near-interface N_O in an a-HfO2/a-InGaZn4O7 stack, a-InGaZn4O7 side, 4.0 Å from interface 2, local coordination 1 Ga + 2 Zn; HSE06 (remark: one site in one model; the glass itself may hold the carrier; not converged with the cell's size; this method missed its lab check; includes rebonding); vertical transition level relative to the a-InGaZn4O7 valence band maximum, q = 0 → -1 3.29 eV; reorganization energy in the final charge state, q = 0 → -1 1.19 eV; vertical transition level relative to the a-InGaZn4O7 valence band maximum, q = -1 → 0 0.77 eV; reorganization energy in the final charge state, q = -1 → 0 1.33 eV; mass-weighted structural difference between the equilibrium geometries in charge states 0 and -1 10.1 amu^½ Å